Relaxed structures from a DFT study of the gas-phase abstraction Ga(CH3)3 + F → Ga(CH2)(CH3)2 + HF

They can include metastable forms and fragments. Learned potentials proposed many of the starting structures.

The reactants' complex (3 C, 1 F, 1 Ga and 9 H atoms, doublet), relaxed in ωB97X-D3(BJ):
14
pbc="F F F"
Ga 0.453 0.258 0.472
C -1.756 -0.871 -0.019
H -1.409 -1.777 -0.52
H -1.908 -0.887 1.065
H -2.241 -0.092 -0.612
C -0.008 1.979 -0.344
H -0.155 1.892 -1.431
H -0.922 2.389 0.11
H 0.806 2.701 -0.167
C 1.576 -1.236 -0.117
H 1.317 -2.153 0.433
H 1.475 -1.425 -1.197
H 2.634 -1.008 0.091
F 0.14 0.229 2.236
